Formula  Symmetry  Theory  Result  experiment
NaCaAs  P4/nmm  r2SCAN+rVV10  E_f -0.9 eV atom⁻¹  -
sodium pertechnetate  I-42m  r²SCAN  cell volume per atom 15 Å^3/atom  -
lithium azide  R-3m  r²SCAN  E_f -0.1 eV atom⁻¹  LiN3 (C2/m): formation enthalpy 10.8 kJ/mol (298 K)
double perovskite Ba2ScTaO6  Fm-3m  a calculation of effective masses (r2SCAN on HSE06's structure, without spin-orbit coupling)  average effective mass of holes 2.09 mₑ; electron density-of-states effective mass 2.14 mₑ; m*e along the lightest axis 0.66 mₑ; electron effective mass in the heaviest direction 0.66 mₑ; splitting between the lowest and next conduction bands at the conduction band minimum 0.00 eV; hole density-of-states effective mass 6.98 mₑ  -
K4ZrTe3Se  Pnma  r2SCAN+rVV10  E_f -1.3 eV atom⁻¹  -
BaMgAlI7  P1  r2SCAN+rVV10  density ρ 4.08 g/cm^3; energy above the lowest-energy combination of other phases 74 meV/atom; cohesive energy of the solid 3.02 eV atom⁻¹  -
famatinite-type Cu3SbSe4  -  r²SCAN  r2SCAN electron-phonon resistivity at 300 K in the lowest-resistivity direction 66.68 μΩ cm  -
KNbSeBr4  C2  r2SCAN+rVV10  density ρ 4.04 g/cm^3; energy above the lowest-energy combination of other phases 43 meV/atom; cohesive energy of the solid 3.57 eV atom⁻¹  -
BaUO2Br6  P1  r²SCAN  magnetic moment per atom 0.0 μB/atom  -
Bi2GeTe4  R3m  rev-vdW-DF2  density ρ 7.27 g/cm^3  Bi2GeTe4 (hexagonal, R-3m): density 7.54 g/cm³ (experimental density)
BeGa2Te4  I-4  r2SCAN+rVV10  cell volume per atom 28 Å^3/atom  -
Y3GaS6  Cmc21  r²SCAN  largest squared coupling factor of the longitudinal thickness mode 0.1 %; maximum longitudinal piezoelectric strain coefficient 1.4 pC/N; e33,max 0.10 C m⁻²; maximum e31,f 0.23 C m⁻²; highest longitudinal piezoelectric g constant 12.6 mV m/N; largest ratio of the squared effective piezoelectric coefficient e31,f to the absolute permittivity 0.5 GPa  -
Li4PdHg2Cd  R3m  r²SCAN  E_f -0.4 eV atom⁻¹  -
LiCd2BrCl4  R3m  HSE06+D3  calculated smallest direct band-gap energy Eg,dir 4.43 eV; density ρ 3.91 g/cm^3  -
Mg2Pd5Zn3  Pmmm  phonons alone in r2SCAN, at 300 K  electron mean free path λ at 300 K (r2SCAN) 31.1 nm  -
potassium tetratitanate  C2/m  r2SCAN+rVV10  density ρ 3.50 g/cm^3; energy above the lowest-energy combination of other phases 1 meV/atom; cohesive energy of the solid 6.31 eV atom⁻¹  -